Computed values

Tc3Ni (Pm-3m, cubic) / r2SCAN / formation enthalpy: 0.0 eV atom⁻¹